According to B3LYP-D4/C-PCM with no outer waters, aqueous [MoOCl2(OH)3]²⁻ (distorted octahedral, doublet) has a harmonic frequency of the highest-energy normal mode of 3825 cm^-1. According to B3LYP-D4/C-PCM with no outer waters, aqueous-phase [MoO(H2PO4)(OH)2(H2O)2] (distorted octahedral, doublet, ligand bound by 1 phosphoryl O, protonated at phosphoryl O ×2; ligand, in any protonation state: phosphate) has a harmonic frequency of the highest-energy normal mode of 3810 cm^-1.